Computed values

Task: estimate the harmonic transition-state theory on rev-vdW-DF2 result for the surface reaction Si2H6_ad → SiH3SiH2_ad + H_ad on Si-terminated MoSi2(112) (tetragonal phase) in the presence of 6.5 coadsorbed Br per nm² (surface cell area 1.24 nm²) (remark: this method missed its lab check on clean surfaces' barriers; the surface itself rearranges; the layer has a lower arrangement that the search missed).
Answer: decadic logarithm of the forward rate coefficient in s⁻¹ at 200 °C 2.0, decadic logarithm of the forward rate coefficient in s⁻¹ at 300 °C 3.6 and decadic logarithm of the forward rate coefficient in s⁻¹ at 400 °C 4.7

Q: What does binary-encounter-Bethe (BEB) theory on G0W0 levels//ωB97X-D3(BJ) give for gaseous HfCl(NMe2)3 (name: chlorotris(dimethylamido)hafnium) (remark: not checked against measurements)?
A: The total electron impact ionisation cross-section at 70 eV is 34.4 Å², the total electron impact ionisation cross-section at 100 eV is 33.2 Å², the total electron impact ionisation cross-section at 200 eV is 26.1 Å², the total electron impact ionisation cross-section at 500 eV is 15.2 Å² and the total electron impact ionisation cross-section at 1000 eV is 9.20 Å².